Task: estimate the mBEEF result for Hf$_5$In$_{11}$ (P4mm).
Answer: density of states within about 0.4 eV of the Fermi level 0.389 states/eV per atom